Al$_{2}$O$_{3}$, (0001) surface slab, thickness ≈ 9 Å, Ga substituted for the outermost Al | PBE | valence band maximum below the vacuum level 6.29 eV
ZnSiN$_{2}$ [#160], (11$\bar{2}$0) slab, 6.1 Å thick film | HSE06@PBE | valence band maximum below the vacuum level 6.65 eV
TaVO5 [P21/m], (010) surface, 9.3 Å film | rSCAN | valence band maximum below the vacuum level 6.71 eV
monoclinic HfNbO4 (hafnium niobium oxide) [P21/c, No. 14], (001) surface, 10.6 Å thick | BLYP | valence band maximum below the vacuum level 3.42 eV
W$_{2}$SSe$_{3}$ [#11], two-dimensional (2D) nanosheet, 1 layer thick | LDA (remark: doubtful) | valence band maximum below the vacuum level 5.25 eV
Ta$_{2}$O$_{5}$, (010) surface slab, ~13 Å thick | WC | valence band maximum below the vacuum level 5.65 eV
GaAl4As5 [Imm2], (100) surface, 6.1 Å film | RPBE | valence band maximum below the vacuum level 5.13 eV
InGa$_{4}$Sb$_{5}$ [#160], (11$\bar{2}$0) slab, 4.5 Å thick film | PBE | valence band maximum below the vacuum level 4.83 eV